Calculated properties

| crystal | symmetry | system | functional | remark | result |
|---|---|---|---|---|---|
| rubidium cobalt oxide RbCoO2 | R-3m | (01-12) facet, NM calculation | r²SCAN+rVV10 | - | surface energy σ 0.88 J/m^2 |
| intermetallic HfAu2 | I4/mmm | - | r²SCAN+rVV10 | - | E_form -0.61 eV per atom |
| monoclinic GaAlO3 | - | (100) facet, against: GaAs | HSE06, with the vacuum from r²SCAN+rVV10 | - | IP_HSE06 7.86 eV; electron affinity (EA) from the HSE06 hybrid functional 2.67 eV |
| YGaSe2 | R-3m | - | r2SCAN | - | E_form -1.41 eV per atom |
| Be incorporated into Al24Ga12N36 | - | - | VASP (HSE06 on PBE+U geometries) | - | trap level above the valence band edge 0.8816 eV; decimal logarithm of the coefficient of hole capture -4.90 cm³/s; luminescence photon energy 2.76 eV; radiative capture coefficient Cn 0.174 10⁻¹³ cm³/s |
| rubidium yttrium arsenide Rb3YAs2 | Ibam | (110) facet | r²SCAN+rVV10 | - | surface energy σ 0.37 J/m^2 |
| barium beryllium selenide BaBe2Se3 | Cmcm | compare: mixture | BEEF-vdW against the same mixture | - | formation energy from competing phases (BEEF-vdW) 42 meV/atom |
| Y2MgSe4 | Fd-3m | - | r2SCAN | - | volumetric mass density 4.37 g/cc; E_compound − E_competing phases 2 meV/atom; cohesive energy (E_coh) 4.85 eV per atom |
| full-Heusler LuNi2Sn | - | (110) facet, NM calculation | r2SCAN | - | work function 3.63 eV |
| TaTeSe | R3m | - | optB86b-vdW | - | computed energy band gap 0.00 eV |
| Ra3ClF5 | R3m | - | r2SCAN | - | volumetric mass density 6.52 g/cc; E_compound − E_competing phases 77 meV/atom; cohesive energy (E_coh) 4.92 eV per atom |
| H2O on the Na site of Na-doped LiF(001) at an applied strain of −2% | - | - | PBE-D3 | - | distance to the site 2.39 Å; vacuum level shift 0.15 eV |
| Si: the Si(001) surface with 1 B and 2 Si added, structure a95fce | - | - | r2SCAN | - | energy relative to the starting structure -2.95 eV |
| Sr3SiO5 | I4/mcm | - | HSE06 | - | computed energy band gap 5.56 eV |
| Li-doped (10^16.5 cm⁻³) CuI alloyed with 20% CuBr and grown at 280 °C with an anion share of 1 | - | - | VASP (PBEsol with hybrid band edges) | - | log₁₀ of the free-hole density nh in cm⁻³ 18.99; log10 of the compensating charge density in e/cm³ 17.6 |
| defect chalcopyrite HgAl2Se4 | - | (100) facet | r²SCAN+rVV10 | - | semilocal IP 6.82 eV; semi-local DFT electron affinity (EA) 4.91 eV |
| palladium phosphide Pd9P | P-62m | (21-30) facet | r2SCAN | - | surface energy σ 1.54 J/m^2 |
| SrSeCl | P21/c | - | vdW-DF-cx | - | E_form -1.97 eV per atom |
| CdI | C2/m | (100) surface | r²SCAN+D4 | - | surface energy σ 0.10 J/m^2 |
| WSe2, doped with 10^18.5 cm⁻³ Ta, grown at 800 °C with anion share 1 and 10^−4 bar of hydrogen, annealed at 675 °C | - | - | Our DFT code (r²SCAN) | - | log₁₀ of the free-hole density nh in cm⁻³ 18.11; common logarithm of the solubility per cubic centimeter 20.31; thermodynamic supersaturation -0.735 eV |
| scandium hafnium antimonide Sc3Hf5Sb4 | Amm2 | - | r²SCAN+rVV10 | - | volume 23.4 A^3/atom |
| intermetallic La2Hf5Be12 | R-3m | (0001) facet | r2SCAN | - | surface energy σ 0.57 J/m^2 |
| CsCl-type LaAg | - | - | r2SCAN | - | volumetric mass density 7.37 g/cc; E_compound − E_competing phases 8 meV/atom; cohesive energy (E_coh) 3.66 eV per atom; density of states at the Fermi energy 0.75 per eV per atom |
| CuScO2 doped to 10^18.1 cm⁻³ with calcium, grown at 650 °C in 10^−1.5 bar of hydrogen with anion and copper shares of 0.2 and 0.5 respectively, and subsequently annealed at 600 °C | - | - | VASP (PBEsol with hybrid band edges) | hydrogen from H2 or its compound with the anion, whichever gives it the lower chemical potential | log₁₀ of the free-hole density nh in cm⁻³ 17.34; log10 of the compensating charge density in e/cm³ 16.81; thermodynamic supersaturation -0.233 eV |